{"formula": "monoclinic HfO2", "sg": "#14", "case": "Ti_{Hf}-Li_{i}, charge +1, atom: O with 1 Ti at 1.95 Å, 1 Li at 2.10 Å and 2 Hf at 2.15 to 2.21 Å, 2.0 Å from the defect", "xc": "DFT (r2SCAN)", "QTAIM atomic charge of O in the ground state [e]": -1.28, "change in O Bader charge relative to the perfect crystal [e]": 0.01}
{"formula": "single cobalt adatom on Mo(110) whose surface layer is a quarter Ti", "xc": "r²SCAN+rVV10", "remark": "functionals disagree on its spin; the added element's arrangement is assumed", "closest Mo separation at the diffusion saddle point (lowest-barrier hop) [Å]": 2.37, "vertical distance above the clean surface's outermost atom at the saddle of the minimum-barrier hop [Å]": 1.86, "atoms-in-molecules (AIM) charge at the saddle point of the minimum-barrier hop [e]": -0.30, "absolute value of the Hirshfeld-projected spin moment on the adatom, easiest-hop TS [Bohr magnetons]": 1.99}
{"formula": "α-cristobalite SiO2(101) with a single-silanol surface concentration of 4.9 × 10¹⁴ cm⁻²", "case": "reaction O-H* + O-AlMe2* → (O)2AlMe* + CH4 (later ligand exchange; following O-H* + AlMe3 → O-AlMe2* + CH4; the grafted Al is bonded to one O and one OH of the surface), 1.63 nm² cell", "xc": "HSE06-D3(BJ)//r²SCAN+rVV10", "theoretical HOMO–LUMO gap of the thin slab before reaction (including surface states) [eV]": 5.93, "highest occupied level of the slab relative to the vacuum level before the reaction [eV]": -7.30, "pre-reaction slab LUMO (vs. vacuum) [eV]": -1.37, "theoretical gap between the highest occupied and lowest unoccupied levels of the thin slab at the transition state (surface states included) [eV]": 6.38, "theoretical final-state band gap E_g of the thin slab (with surface states, without any gas-phase product) [eV]": 7.20, "vacuum-aligned highest occupied eigenvalue of the slab in the final state without any gas-phase product [eV]": -8.55}
{"formula": "monoclinic Ga2O3", "case": "Mo_{Ga} center, charge +1, spin 1, on the Ga site with 6 O at a mean 2.00 Å, about C1 symmetry, nucleus: Ga with 4 O at 1.82 to 1.87 Å, 3.36 Å from the atom with the most spin", "xc": "r²SCAN on HSE06 geometries", "remark": "the isotropic part lacks core polarization; in a test radical the isotropic part was over 25% off the all-electron value", "⁶⁹Ga isotropic hyperfine coupling [MHz]": 42.8, "axial hyperfine coupling constant b of ⁶⁹Ga (with A∥ = a + 2b) [MHz]": 1.78}
{"formula": "amorphous indium gallium zinc oxide with an atomic ratio of In:Ga:Zn = 5:1:6", "case": "Zn atom (bonded to 4 O; 3.20 Å from the defect) at an O vacancy holding two H (charge +2; as one H on metal and a hydroxyl; the missing O was bonded to 4 Zn; nearest metals Zn at 1.9 Å, Zn at 1.9 Å, Zn at 2.0 Å, Zn at 2.0 Å and Ga at 3.6 Å)", "xc": "HSE06 on r²SCAN geometries", "remark": "such values missed their lab check; a learned potential made the glass; the sign means little, as η is near 1", "QCC C_Q for Zn-67 [MHz]": 11.6}
{"formula": "GaN(0001) with Cl:Ga(top) = 3:4", "case": "reaction Ga* + Cl* + C2H6(g) → Ga(C2H5)* + HCl(g) at a top Ga atom (originally bonded to 3 N and 2 Cl), 1.05 nm² cell", "xc": "r²SCAN+rVV10", "remark": "not checked against measurements; the polar slab has an unscreened field", "energy of reaction for ligand uptake [eV]": 1.50}
{"formula": "β-Si3N4(0001) with 6.0 OH and 6.0 NH per nm²", "case": "Ti atom (in C8H25N4Ti; bonded to 4 N, and to O of the surface) of reacted Ti(NMe2)4 (turned into C8H25N4Ti (with H from the slab, on O)), coverage 0.67 per nm²", "xc": "r²SCAN+rVV10", "remark": "the surface is metastable, as it has a lower form; other products may be lower", "smallest bonded Ti–N distance [Å]": 1.89, "longest Ti–N bond [Å]": 2.23, "interatomic distance of the Ti-O bond (adsorbate to substrate) [Å]": 2.10, "z coordinate relative to the highest non-hydrogen atom of the slab without adsorbate [Å]": 2.1}
{"formula": "alpha-Al2O3", "sg": "#167", "case": "C_{O}-Zn_{Al}, charge +2, spin 1/2, about C1 symmetry, nucleus: O with 1 C at 1.41 Å and 2 Al at 1.88 to 1.98 Å, 1.41 Å from the atom with the most spin", "xc": "DD-PBE0 on HSE06 geometries", "¹⁷O isotropic hyperfine coupling constant [MHz]": -11.5, "axial component of the ¹⁷O hyperfine tensor, (A∥ − A_iso)/2 [MHz]": -15.5, "nuclear quadrupole coupling constant of ¹⁷O [MHz]": -8.03, "net spin within the atom's Voronoi cell [electrons]": 0.079}